{"formula": "TiSi", "sg": "No. 62", "case": "F hopping between interstitial positions", "xc": "r2SCAN+rVV10 on rescaled r2SCAN geometries", "remark": "not checked against measurements", "E_m along [010] (no ZPE) [eV]": 0.83, "migration energy E_m along [010] including r2SCAN ZPE [eV]": 0.81}